Calculated properties

compound, symmetry, case, theory, mean atomic volume [Å³/atom]
Au2In4Sn, No. 107, uniaxial [001] strain of -3.6%, r²SCAN, 23.3